Simulation summary

Crystal & Space group & Theory & Result \\
\hline
Pd$_{5}$PtAg$_{2}$ & Immm & EAM (force field) & VRH shear modulus G 48.73 GPa; aggregate Young's modulus Y (VRH) 133.9 GPa; highest phonon frequency at q = 0 for the cell used in the calculation 223.8 cm⁻¹; energy relative to the composition-weighted average of Pd$_{3}$Ag and Pt$_{3}$Ag in their Cmmm forms 19.56 meV/atom; Poisson's ratio ν$_{H}$ in the Hill approximation 0.374; longitudinal acoustic velocity (polycrystalline average) 4.316 km s⁻¹ \\
CsO$_{2}$F$_{2}$ & C2/m & PBEsol & VRH shear modulus G 1.92 GPa; aggregate Young's modulus Y (VRH) 5.40 GPa; Poisson's ratio ν$_{H}$ in the Hill approximation 0.407; longitudinal acoustic velocity (polycrystalline average) 2.158 km s⁻¹; v$_{t}$ (polycrystal) 0.856 km s⁻¹; elastic Debye temperature θ$_{D}$ 97.82 K \\
TiNiCuAl & F$\bar{4}$3m & MACE-MPA-0 (machine-learned potential) & VRH shear modulus G 59.51 GPa; aggregate Young's modulus Y (VRH) 157.7 GPa; elastic stiffness constant C$_{11}$ 187.8 GPa; elastic stiffness constant C$_{12}$ 131.4 GPa; elastic stiffness constant C$_{44}$ 97.60 GPa; Poisson's ratio ν$_{H}$ in the Hill approximation 0.325 \\
Ba$_{2}$SrPbTe$_{3}$S & Pm & PBEsol & VRH shear modulus G 18.64 GPa; aggregate Young's modulus Y (VRH) 47.27 GPa; highest phonon frequency at q = 0 for the cell used in the calculation 166.5 cm⁻¹; energy relative to the composition-weighted average of Ba$_{2}$SrPbTe$_{4}$ and Ba$_{2}$SrPbS$_{4}$ in their P2/m forms 22.76 meV/atom; Poisson's ratio ν$_{H}$ in the Hill approximation 0.268; longitudinal acoustic velocity (polycrystalline average) 3.223 km s⁻¹ \\